Simulation summary

BN in F-43m / r2SCAN / shortest N–B distance around N (×4) 1.56 Å / N–B bond-stretching force constant (4 nearest B neighbours) 9.3 eV/Å²
cubic boron arsenide in F-43m, N-on-As substitution (N<sub>As</sub>), charge state -1, 1 unpaired electron, off-center N / r2SCAN / N–B distance for the 3 nearest B atoms among the neighbors of N and of its initial site 1.56 Å / spring constant for stretching between nitrogen and each of the 3 closest boron atoms adjacent to it or to its initial position 9.0 eV/Å² / nitrogen–boron separation for the 4th closest B in the combined coordination environment of N and its unrelaxed site 2.83 Å / longitudinal spring constant between nitrogen and its 4th nearest boron atom among the neighbors of its relaxed and initial positions 0.4 eV/Å²